First-principles data

compound & system & functional & energy of formation [eV per atom] \\
\hline
ScSbSe2Te2 & sheet & PBE & -0.6 \\